Computed values

Calculations on a Rh dopant on a Zn site in zincite (ZnO) (charge +2, spin 1/2, about Cs symmetry, nucleus: Zn with 4 O at 1.94 to 2.00 Å, 3.4 Å from the atom with the most spin, mean of 2 alike) with hybrid DFT (HSE06) (remark: the isotropic part lacks core polarization) yield an isotropic hyperfine coupling constant of ⁶⁷Zn of 3.03 MHz and an axial hyperfine parameter b(⁶⁷Zn) (where A∥ = a + 2b) of 1.35 MHz.